Calculated properties

LAK on r2SCAN geometries gives β-Ga2O3 (C2/m) with Mn on 8.33% of the Ga sites (3.2×10²¹ cm⁻³) (periodic array of neutral dopants, site beside 6 O, at the undoped r2SCAN lattice, site symmetry m, no spin-orbit coupling) (remark: not checked against measurements; another form is close in energy, and other methods may prefer it) a calculated mean energy of the second-lowest majority-spin Mn d level in the gap (above the valence band edge) of 2.82 eV, a calculated bottom of the second-lowest majority-spin Mn d level in the gap (above the valence band edge) of 2.62 eV, a calculated top of the second-lowest majority-spin Mn d level in the gap (above the valence band edge) of 2.92 eV, a filling of the second-lowest majority-spin Mn d level in the gap of 0.0 % and a share on Mn of the second-lowest majority-spin Mn d level in the gap of 66 %.